- BeTaNF4 (P4/nmm): r2SCANh, of the electrons alone, at long wavelengths birefringence 0.521, refractive index (RI) 1.729
- Co5V3TiScLi3Ge5 (Imm2): r2SCAN+rVV10 magnetic moment per atom 0.01 Bohr magnetons per atom
- NiPbO2 (C2/c): r2SCAN+U bulk elastic modulus 27 GPa
- Zn2SiO4 (I-42m): r2SCAN, of the electrons alone, at long wavelengths birefringence 0.011, refractive index (RI) 1.742 [measured: Zn2SiO4 (willemite, R-3): refractive index = 1.69 (at 589 nm, single value listed); Zn2SiO4 (β): size of the birefringence = 0.009 (at 589 nm)]
- GaSi2PO2N4 (P1): r2SCAN density 3.35 g cm⁻³, energy above the convex hull of competing phases 3 meV atom⁻¹, cohesive energy per atom 5.50 eV atom⁻¹
- NbRu4Ga3 (Im-3m), (110) surface: r2SCAN surface formation energy 2.14 J/m²
- Mn5Cd4SbTe8 (I-4m2): r2SCAN+rVV10, Reuss's bound at 300 K bulk modulus in the Reuss approximation at T = 300 K from the r2SCAN meta-GGA 41.5 GPa
- Si3Te5S (P2_1/c), temperature: 300: r2SCAN r2SCAN-BTE phonon thermal conductivity at 300 K, maximised over all directions 0.84 W/m·K, average lattice thermal conductivity κL at 300 K without isotope scattering (Boltzmann transport equation, r2SCAN) 0.73 W/m·K, 4-phonon to total scattering rate ratio for heat-carrying modes (phonon BTE, r2SCAN, 300 K) 13.4 %, phonon mean free path at which the normalized cumulative κL reaches 0.5 (BTE with r2SCAN, T = 300 K) 20.8 nm, r2SCAN phonon thermal conductivity in the a direction at 300 K from Boltzmann transport theory 0.76 W/m·K, lattice thermal conductivity along the b axis at 300 K (BTE, r2SCAN) 0.84 W/m·K
- AlGe2Si2As (P3m1): HSE06 calculated E_gap 0.36 eV
- PbSe2 (301) (I4/mcm): r2SCAN+rVV10 surface formation energy 0.48 J/m²
- WNb7Li7O24 (R3): r2SCANh electronic dielectric constant 3.94, lowest optical phonon frequency at Γ 66 cm^-1, highest zone-centre vibrational frequency including the LO shift 879 cm^-1
- α-Sr2VO4 (I4/mmm), double counting: following, bands: r2scan, kelvin: 600: r2SCAN+DMFT at 600 K change in resistivity ρ on lowering the assumed scattering rate from Γ to Γ/10 54 %
- GaMg9O8 (P-3m1): r2SCAN atomic volume 10.2 Å^3/atom
- ordered Ge0.75Si0.25O2 (001) (Immm): r2SCAN surface formation energy 1.16 J/m²
- GeS (Cmcm): HSE06 calculated E_gap 0.91 eV [measured: GeS (orthorhombic, Pnma): band gap = 1.65 eV (direct)]
- ZnTa2O6 (P42/mnm): G0W0 with spin-orbit coupling calculated E_gap 4.77 eV [measured: ZnTa2O6 (Pbcn): band gap = 4.36 eV]
- Hf4CN3 (Cmmm): r2SCAN atomic volume 11.8 Å^3/atom
- Ti2MnO6 (P4_2/mnm), element: Mn: PBEsol+U+V (U and V by linear response) largest atomic magnetic moment from PBEsol+U+V 2.77 μ_B
- CoZn7Te8 (Pmm2): HSE06 calculated E_gap 2.14 eV
- ordered Mg0.5Zn0.5O (Cmmm): r2SCAN bulk elastic modulus 126 GPa
- SrB2O4 (Pbcn): r2SCAN εs 6.3
- Y6IrO12 (R-3): r2SCAN (remark: without scattering by spins) r2SCAN phonon thermal conductivity in the a direction at 300 K from Boltzmann transport theory 5.06 W/m·K, lattice thermal conductivity along the b axis at 300 K (BTE, r2SCAN) 5.06 W/m·K, r2SCAN BTE lattice thermal conductivity along c at 300 K 6.36 W/m·K, average lattice thermal conductivity κL at 300 K without isotope scattering (Boltzmann transport equation, r2SCAN) 5.49 W/m·K, r2SCAN-BTE phonon thermal conductivity at 300 K, maximised over all directions 6.36 W/m·K
- W2Cd2K2Te4Br3Cl3 (P-3): HSE06 calculated direct gap Eg^dir 1.40 eV
- Si3As4O12 (C2): r2SCAN density 3.36 g cm⁻³, energy above the convex hull of competing phases 36 meV atom⁻¹, cohesive energy per atom 5.17 eV atom⁻¹
- Ge2TeCl3 (P3m1): r2SCAN+rVV10 density 3.99 g cm⁻³, energy above the convex hull of competing phases 159 meV atom⁻¹, cohesive energy per atom 3.01 eV atom⁻¹, Fermi-level density of states 0.28 per eV per atom
- Os2LaB2 (Fddd): r2SCAN magnetic moment per atom 0.00 Bohr magnetons per atom
- CdGaSbS (Pmn21): r2SCAN bulk elastic modulus 55 GPa
- AlGaIn2SiTe4 (P1): r2SCAN+rVV10 atomic volume 31.2 Å^3/atom
- PrB2C2 (P4/mbm): r2SCAN minimum eigenvalue of the electron-phonon resistivity tensor ρe-ph at 300 K 14.90 micro-ohm cm, resistivity anisotropy ρ_max/ρ_min 1.24, ρph(77 K) from Ziman's formula with r2SCAN 1.41 micro-ohm cm, phonon-limited temperature coefficient of resistivity α (r2SCAN, 300 K) 0.475 % per K, Drude relaxation time at 300 K (r2SCAN) 11.8 fs, unscreened plasma frequency ωp from the r²SCAN functional 5.10 eV
- Cs3AsTe3 (100) (P2_13): r2SCAN+rVV10 surface formation energy 0.19 J/m²
- AlGaSi2As2 (11-20) (P6_3mc): r2SCAN+rVV10 ionization potential (IP) 5.21 eV
- Sn5P12S5 (102) (P2_1): r2SCAN+rVV10 (remark: perhaps lowered by a distortion) surface formation energy 0.40 J/m²